Computed values

| compound | case | theory | remark | distance from the attacked Ge to the leaving Se [Å] | distance from the attacked Ge to the molecule's O [Å] | distance from the molecule's O to the transferred H [Å] | distance from the leaving Se to the transferred H [Å] |
|---|---|---|---|---|---|---|---|
| non-crystalline GeSe2 | reaction Ge-Se + H2O → Ge-OH + H-Se of one molecule with one Ge-Se bond, at one 2.36 Å bond picked as typical, with the attacked Ge bonded to 4 Se, and the leaving Se to 2 Ge at an angle of 95° to the bond, in the product | r2SCAN+rVV10 | a learned potential made the glass; other bonds change too | 3.63 | 1.78 | 2.40 | 1.48 |